[HSE06 hybrid DFT] Ba₂GdBiO₆ (Fm3̄m): computed least direct gap = 3.87 eV
[DFT (PBE)] NaPS3 (P21/m): computed least direct gap = 2.12 eV